DFT (r2SCAN) gives a neutral Zn vacancy in Ba2ZnWO6 in Fm-3m (40-atom cell) (remark: doubtful: two programs disagree under PBEsol) a net magnetic moment of the simulation cell (spin only) of 2.001 μ_B.
DFT-PBE gives a neutral Si vacancy (site 4 of 4) in SiGe in P1 (32-atom cell) (remark: doubtful) a net magnetic moment of the simulation cell (spin only) of 0.235 μ_B and a maximum spin magnetic moment on a single atom of 0.025 μ_B.